DFT (PBEsol) run on β-cobalt(111) surface, 10.0 Å thin film finished: surface energy per unit area = 2.47 J/m²; vs experimental value: Co (Fm-3m): mean surface energy = 2.282 J/m² (high temperature, near melting point)
r2SCAN+SOC run on Y8C3N [R-3m], neutral Y vacancy (next to 2 C and 1 N), 24-atom cell finished: electronic DOS in a window of about ±0.4 eV centered on the Fermi energy = 0.671 states/eV per atom
OFR2 run on Ca2Rh2As [P-1] finished: electronic DOS in a window of about ±0.4 eV centered on the Fermi energy = 0.372 states/eV per atom
HISS run on Y₂SSeH₂(112̄0) surface [P3̄m1, no. 164], 3.8 Å thin film finished: electron affinity (EA) = 3.90 eV
HSE12s run on Zr₃CN₂ [P6̄m2, no. 187] finished: electronic DOS in a window of about ±0.4 eV centered on the Fermi energy = 0.219 states/eV per atom
PBEsol+DMFT run on MnCu₄In intermetallic [P6₃mc, no. 186] finished: largest local d moment surviving at long times in the paramagnet = 3.677 μB, max. d-shell μ_inst = 3.783 μB
DFT (PBEsol) run on BaAg2Al [R-3m] finished: minimum optical phonon frequency ω_min at the Γ point (imaginary modes negative) = 58.20 cm-1
hybrid DFT (HSE06) run on Cd₃PbS₄ (cadmium lead sulfide) [Pm3̄m, no. 221] (remark: doubtful: it includes the strain energy of another functional's geometry) finished: ΔE_mix vs. Fm3̄m PbS and Fm3̄m CdS = 61.84 meV per atom
DFT (PBEsol) run on Ca4FeO5 [I4/m], (100) surface, 3.7 Å film finished: electron affinity (EA) = 2.30 eV
DFT (PBEsol) run on ceria (CeO2) [Fm-3m], (111) surface, 15.6 Å film finished: surface energy per unit area = 0.81 J/m²; vs experimental value: CeO2 (Fm-3m): mean surface energy = 1.16 J/m² (surface enthalpy, anhydrous surface, averaged over facets, calorimetry on nanoparticles)
DFT (r2SCAN) run on ordered BaZn₂Si₁.₅Ge₀.₅O₇ [Pm, no. 6] finished: formation energy from the elements = -2.56 eV/atom
r2SCAN+SOC run on Zr4Ag3 [I4/mmm] (remark: doubtful: it includes the strain energy of another functional's geometry) finished: formation energy from the elements = -0.11 eV/atom
DFT (r2SCAN) run on MgLaPt₄Al₂ intermetallic [R3̄m, no. 166], (112̄0)-oriented surface, 4.3 Å thin film finished: vacuum work function = 4.13 eV
DFT (PBEsol) run on HfZrTa2Si2 [I4mm] finished: average volume per atom = 17.6 Å³ per atom
DFT (LDA) run on ordered Ga₁.₅Al₀.₅NSb [P1, no. 1], neutral Sb antisite on the Ga site (site 6 of 6), 32-atom supercell, referenced to the pure elements (remark: doubtful: it includes the strain energy of another functional's geometry) finished: formation energy E_f = 1.75 eV
DFT (r2SCAN) run on stannite copper cobalt germanium sulfide, Ag atom occupying a Cu lattice site, on 1 of 8 sublattice sites (remark: not the ground state) finished: unit cell dimension a = 5.268 Å, length of lattice vector c = 10.66 Å, average bond length at the dopant site (4 nearest neighbors) = 2.463 Å, relative change in volume per atom = 1.903 %
MACE-MPA-0 (machine-learned potential) run on Rh₄Pt₅Zn intermetallic [P4/mmm, no. 123] finished: minimum optical phonon frequency ω_min at the Γ point (imaginary modes negative) = 41.65 cm-1
hybrid DFT (HSE06) run on zircon-type yttrium orthovanadate, Ge atom occupying a vanadium lattice site, on 1 of 6 sublattice sites (remark: doubtful: it includes the strain energy of another functional's geometry) finished: ΔE_sub = 5.90 eV
hybrid DFT (HSE06) run on Fe2P-type Pt₂Ge, Mg atom occupying a Ge lattice site (site 1 of 2), 11.1% Mg substitution finished: electronic DOS in a window of about ±0.4 eV centered on the Fermi energy = 0.233 states/eV per atom
DFT (PBEsol) run on LaYP₂ (lanthanum yttrium phosphide) [R3̄m, no. 166], (112̄0)-oriented surface, 10.2 Å thin film finished: vacuum work function = 3.58 eV
hybrid DFT (HSE06) run on MgPb₃Sn₂S₆ (magnesium lead tin sulfide) [P3m1, no. 156], Ge atom occupying a Pb lattice site (site 1 of 3), on 1 of 9 sublattice sites finished: computed largest spacing between adjacent energy levels near the Fermi level = 0.623 eV, computed energy separation between the highest filled and lowest empty states = 0.623 eV
DFT (r2SCAN) run on rhombohedral double perovskite BiBa₂SbO₆, P atom occupying a Bi lattice site, on 1 of 4 sublattice sites finished: computed largest spacing between adjacent energy levels near the Fermi level = 1.645 eV, computed energy separation between the highest filled and lowest empty states = 1.645 eV
DFT (r2SCAN) run on Ti₅TaSb₂ (titanium tantalum antimonide) [P4̄m2, no. 115], neutral Sb vacancy defect, 32-atom simulation cell finished: average outward displacement of the defect's nearest neighbors = -0.136 Å, displacement d_max of the most displaced host atom = 0.958 Å
r2SCAN+SOC run on ordered Ta₀.₄₃₇₅Nb₀.₅₆₂₅ [Pm3̄m, no. 221] finished: electronic DOS in a window of about ±0.4 eV centered on the Fermi energy = 1.385 states/eV per atom
DFT (r2SCAN) run on NaAg₂Cl₃ (sodium silver chloride) [I4/mmm, no. 139], Se atom occupying a Cl lattice site (next to 5 Ag and 1 Na), on 1 of 15 sublattice sites finished: ΔE_sub = 1.80 eV
DFT (r2SCAN) run on SrCaAuN (strontium calcium gold nitride) [P2₁/m, no. 11], Pb atom occupying a Ca lattice site, on 1 of 8 sublattice sites (remark: doubtful) finished: ΔE_sub = 1.76 eV
DFT (r2SCAN) run on Bi₃In₄SbS₈ [R3̄m, no. 166] (remark: doubtful: the cell and its end members may not have kept one structure) finished: ΔE_mix vs. R3̄m InBiS₂ and R3̄m InSbS₂ = -0.972 meV per atom
OFR2 run on Ti2PSe2 [R-3m] finished: electronic DOS in a window of about ±0.2 eV centered on the Fermi energy = 0.418 states/eV per atom
hybrid DFT (HSE06) run on ZrPbO₄ (zirconium lead oxide) [I4₁md, no. 109], (110)-oriented surface, 12.3 Å thin film finished: surface energy per unit area = 1.06 J/m²
r2SCAN+SOC run on LaYGaAl intermetallic [F4̄3m, no. 216], Zn atom occupying an Al lattice site, on 1 of 16 sublattice sites finished: electronic DOS in a window of about ±0.4 eV centered on the Fermi energy = 0.445 states/eV per atom
BEEF-vdW run on PdNiAuIn₂ intermetallic [P3m1, no. 156], neutral Au antisite on the Ni site (next to 1 Au, 7 In and 3 Ni), 30-atom simulation cell finished: electronic DOS in a window of about ±0.4 eV centered on the Fermi energy = 0.429 states/eV per atom
MACE-MPA-0 (machine-learned potential) run on CsZnAs (cesium zinc arsenide) [C2/m, no. 12], Si atom occupying an As lattice site, on 1 of 12 sublattice sites finished: ΔE_sub = 1.47 eV